Simulation summary

Formula & Symmetry & System & Functional & ΔE_sub [eV] \\
\hline
hexagonal Zr₆IrSn₂ & P6̄2m, No. 189 & indium-on-tin substitution (In_Sn), substitution level 1/6 & DFT (r2SCAN) & 0.68 \\